DFT results

With r²SCAN, we obtain for a neutral tin vacancy defect in romarchite (tin(II) oxide) (32-atom supercell at -0.75% (001) epitaxial strain) a density of states within about 0.4 eV of the Fermi level of 0.102 states/eV per atom.

Calculations on a neutral interstitial hydrogen atom in cubic columbium carbide [F-43m, #216] (supercell of 32 atoms) with GGA-PBEsol yield a density of states within about 0.4 eV of the Fermi level of 0.468 states/eV per atom.

Calculations on a palladium-on-platinum substitution in trigonal Pt2Al3 [P-3m1, #164] (1 of 12 replaced) with DFT-LDA yield a density of states within about 0.4 eV of the Fermi level of 0.194 states/eV per atom.

Calculations on a titanium-on-tantalum substitution in orthorhombic Ta2NbGe6 [C222, #21] (1 of 8 replaced) with GGA-PBE yield a density of states within about 0.4 eV of the Fermi level of 0.348 states/eV per atom.

With rev-vdW-DF2, we obtain for NbW3S2Se6 [P3m1] a density of states within about 0.4 eV of the Fermi level of 0.249 states/eV per atom.

Calculations on a neutral Cu vacancy in RbCu4S3 [P4/mmm] (32-atom cell) with GGA-PBE (remark: doubtful) yield a density of states within about 0.4 eV of the Fermi level of 0.521 states/eV per atom.

With DFT-LDA, we obtain for marcasite iron ditelluride a density of states within about 0.4 eV of the Fermi level of 0.433 states/eV per atom.

With LAK, we obtain for substitutional manganese (site 1 of 2) in R8 germanium (doped with 12.5% manganese and biaxially strained by +2.4% in the (0001) plane) a density of states within about 0.4 eV of the Fermi level of 0.360 states/eV per atom, a spin polarisation near the Fermi level of 3.79 %, a net spin moment of the cell of 2.787 μB and a largest spin moment on one atom of 3.353 μB.

With RPBE, we obtain for ZrTiSi2 [Pmn21] a density of states within about 0.4 eV of the Fermi level of 0.365 states/eV per atom.

With rev-vdW-DF2, we obtain for hexagonal Nb3CN2 [P-6m2, #187] a density of states within about 0.4 eV of the Fermi level of 0.406 states/eV per atom.

Calculations on TiPd3Si3Ge [Pm] with DFT-LDA yield a density of states within about 0.4 eV of the Fermi level of 0.487 states/eV per atom.

Calculations on an ultrathin sheet of Ba4ZrSn3P4Cl4 with GGA-PBE yield a density of states within about 0.4 eV of the Fermi level of 0.344 states/eV per atom.

With GGA-PBEsol, we obtain for substitutional indium in hexagonal close-packed aluminium (doped with 2.08% indium) (remark: doubtful) a density of states within about 0.4 eV of the Fermi level of 0.396 states/eV per atom.

Calculations on an arsenic-on-silicon substitution (site 1 of 4) in monoclinic Hf2ZrTiSi4 [Pm, #6] (1 of 16 replaced) with GGA-PBE yield a density of states within about 0.4 eV of the Fermi level of 0.345 states/eV per atom.

With GGA-PBEsol, we obtain for a zirconium-on-hafnium substitution (site 1 of 2) in rhombohedral Hf3VN4 [R-3m, #166] (doped with 8.33% zirconium) (remark: doubtful: the cells may differ in a second way, such as a distortion that only some of them made, so their differences needn't come from the stated change) a density of states within about 0.4 eV of the Fermi level of 0.383 states/eV per atom.

Calculations on Ca3VCAs2 [P-6m2] with GGA-PBE yield a density of states within about 0.4 eV of the Fermi level of 0.600 states/eV per atom, a spin polarisation near the Fermi level of 26.74 % and a largest spin moment on one atom of 1.635 μB.

With GGA-PBE, we obtain for Sb substituting for Si in FeB-type TiSi [Pnma] (6.25% Sb) a density of states within about 0.4 eV of the Fermi level of 0.419 states/eV per atom.

With GGA-PBE, we obtain for Mn3Fe2RuAs3 [Amm2] a density of states within about 0.4 eV of the Fermi level of 0.562 states/eV per atom, a spin polarisation near the Fermi level of -35.60 % and a largest spin moment on one atom of 3.160 μB.

With GGA-PBE, we obtain for neutral antisite vanadium on the molybdenum sublattice in trigonal VMoN2 [P-3m1, #164] (supercell of 36 atoms) a density of states within about 0.4 eV of the Fermi level of 0.465 states/eV per atom.

Calculations on a chlorine-on-tellurium substitution (site 3 of 4) in rhombohedral Hg5STe4 [R3m, #160] (doped with 8.33% chlorine) with TPSS (remark: doubtful) yield a density of states within about 0.4 eV of the Fermi level of 0.105 states/eV per atom.

With GGA-PBEsol, we obtain for a magnesium-on-aluminum substitution in trigonal Ga2AlBi3 [P3m1, #156] (1 of 4 replaced) a density of states within about 0.4 eV of the Fermi level of 0.174 states/eV per atom.

Calculations on a zinc-on-silver substitution in tetragonal BaIrAgIn2 [I4mm, #107] (1 of 5 replaced) with TPSS yield a density of states within about 0.4 eV of the Fermi level of 0.600 states/eV per atom.

Calculations on an indium-on-aluminum substitution (10-fold site) in rhombohedral RuCuAl4 [R-3m, #166] (1 of 16 replaced) with r²SCAN yield a density of states within about 0.4 eV of the Fermi level of 0.372 states/eV per atom.

With GGA-PBE, we obtain for C14 SrMg2 a density of states within about 0.4 eV of the Fermi level of 0.763 states/eV per atom.